Calculated properties

When the Si-Si bond-breaking attack of OH⁻(aq) on the SiH2F-SiH3 cluster model of silicon (3 further explicit waters, etchant at 1 mol/L, associative path) is calculated with r2SCAN-D4/SMD//B3LYP-D4 (remark: this method missed its lab check), the ΔG of the reactant complex vs. separated reactants (25 °C) is 35.1 kJ/mol, the relative free energy ΔG of the adduct IM1 at 25 °C (separated reactants taken as zero) is -16.7 kJ/mol, the free energy of the Si–Si cleavage transition state TS2 at 25 °C relative to the reactants at infinite separation is -0.1 kJ/mol, the Gibbs free energy of the second intermediate (bond cleaved, new group on the central atom) relative to the separated reactants at 25 °C is -10.4 kJ/mol and the Gibbs free energy of the product complex relative to the separated reactants at 25 °C is -116.4 kJ/mol.

We ran ωB97M-V/SMD//B3LYP-D4 on the scission of the Si-N bond of Si(NHSiH3)2(NH2)-NHSiH3 (a Si3N4 model cluster) by HF2⁻ in aqueous solution (3 further explicit waters, etchant at 1 mol/L, associative path) (remark: this method missed its lab check) and found that its ΔE(IM3, adduct) relative to separated reactants is -74.0 kJ/mol, its Eel(TS4, Si–N cleavage) − Eel(separated reactants) is -61.3 kJ/mol and its electronic energy change from the isolated reactants to the product complex is -115.6 kJ/mol.

We ran a collision-limit estimate on ωB97M-V//PBE0-D3(BJ) on the gas-phase reaction Hf(MeCp)(NEt2)3 → Hf(MeCp)(NEt2)2 + NEt2 (remark: not checked against measurements) and found that its log10 of an upper bound on the high-pressure rate constant in s⁻¹ at 200 °C is -19.8, its log10 of an upper bound on the high-pressure rate constant in s⁻¹ at 300 °C is -12.7 and its log10 of an upper bound on the high-pressure rate constant in s⁻¹ at 400 °C is -7.7.

When a twin boundary on the (33-62) plane of WC-structure WC is calculated with RPBE (remark: not checked against measurements), the specific grain boundary energy is 3.742 J/m^2.